Computed values

Calculations on CuBSSe (0 1 0) (Cc) (d_slab = 3.6 Å) with DFT-HSE06 yield an E_surf of 0.2 J m⁻².
Calculations on dirubidium tetrachlorochromate (0 0 1) (I4/mmm) (d_slab = 7.9 Å) with DFT-HSE06 (remark: doubtful: it includes the strain energy of another functional's geometry) yield an E_surf of 0.1 J m⁻².
Calculations on the (010) surface of CdHg2Te3 (Cc) (13.8 Å film) with DFT-PBEsol yield an E_surf of 0.2 J m⁻².
With MACE-MPA-0 (machine-learned potential), we obtain for PtGaGe (1 1 0) (F-43m) (d_slab = 4.2 Å) an E_surf of 0.8 J m⁻².
With DFT-r2SCAN, we obtain for the (100) surface of Pd3Se2 (Cmcm) (7.1 Å film) an E_surf of 0.6 J m⁻².
Calculations on YSc4 (1 1 0) (I4/m) (d_slab = 20.7 Å) with DFT-r2SCAN yield an E_surf of 1.3 J m⁻².
With DFT-r2SCAN, we obtain for Ba8Pt3Pd2 (1 1 0) (C2/m) (d_slab = 22.9 Å) an E_surf of 0.4 J m⁻².
With DFT-r2SCAN, we obtain for FeAlO4 (1 1 0) (I4_1md) (d_slab = 8.7 Å) (remark: not the ground state; doubtful: it includes the strain energy of another functional's geometry) an E_surf of 1.1 J m⁻².
With DFT-PBEsol, we obtain for LiBaGaP2 (1 0 0) (C2/m) (d_slab = 21.6 Å) an E_surf of 0.9 J m⁻².
Calculations on InGa3N3As (0 1 0) (Cm) (d_slab = 3.5 Å) with MACE-MPA-0 (machine-learned potential) yield an E_surf of 0.3 J m⁻².
Calculations on NiCu5 (0 1 0) (Amm2) (d_slab = 7.5 Å) with DFT (LDA) (remark: doubtful: it includes the strain energy of another functional's geometry) yield an E_surf of 2.2 J m⁻².
With DFT (LDA), we obtain for BaAu2P4 (1 0 0) (Fddd) (d_slab = 8.2 Å) (remark: doubtful: it includes the strain energy of another functional's geometry) an E_surf of 1.1 J m⁻².
With DFT-PBEsol, we obtain for dicopper trioxide (1 1 0) (Fdd2) (d_slab = 14.9 Å) an E_surf of 1.3 J m⁻².
With DFT-HSE06, we obtain for the (110) surface of Ta2Ir2AlSb (I-42d) (6.4 Å film) (remark: doubtful: it includes the strain energy of another functional's geometry) an E_surf of 2.5 J m⁻².
Calculations on CaZnPtGe2 (1 0 0) (I-4m2) (d_slab = 8.3 Å) with DFT-PBEsol yield an E_surf of 1.0 J m⁻².
With DFT-HSE06, we obtain for fluorite protactinium dioxide (1 1 0) (d_slab = 7.6 Å) (remark: doubtful: it includes the strain energy of another functional's geometry) an E_surf of 1.3 J m⁻².